r2SCAN ΔSCF on r2SCAN+rVV10 geometries run on Ge(100)-(2×1), with one OH and one H on each dimer, and every OH on the same side of the row, Sn atom (in C6H18N3Sn; bonded to 3 N, and to O of the surface) of the adsorbed product of the step O-H* + Sn(NMe2)4 → O-Sn(NMe2)3* + HNMe2, coverage 0.78 per nm² (remark: its lab check passed, but had no case like this; its calibration, in a metal, may not carry over; the product may have lower forms; less sure, as electrons probably drifted into a level that the hole pulls down) finished: core-level Sn 3d5/2 binding energy (from the vacuum level of the adsorbate-free surface, calibrated to one measured line) = 491.18 eV
HSE06 ΔSCF on r2SCAN+rVV10 geometries run on hydroxylated (0001) surface of wurtzite ZnO with 5.6 bridging OH groups per nm², Sn atom (in C8H21N2Sn; bonded to 2 N and C, and to 2 O of the surface) of the adsorbed product of the step O-H* + Sn(tBu)(NMe2)3 → O-Sn(tBu)(NMe2)2* + HNMe2, 0.92 nm⁻² coverage (remark: its lab check passed, but had no case like this; the slab has an unscreened polarization field; the slab's own field lowers the top's lines by roughly 0.2 eV against the substrate's; its calibration, in a metal, may not carry over; the product may have lower forms) finished: core-level Sn 3d5/2 binding energy (from the vacuum level of the adsorbate-free surface, calibrated to one measured line) = 489.27 eV